First-principles data

HISS predicts that In on Hf's site near the interface of amorphous HfO2 on amorphous In2O3 (0.4 Å into the amorphous HfO2 from interface 1, at a site bonded to 6 O) (remark: one site in one model; a metastable level in HSE06; not converged with the cell's size; the same calculation in HSE06 missed its lab check) has an E(0/-1) − EV, with EV of amorphous In2O3 of 1.50 eV.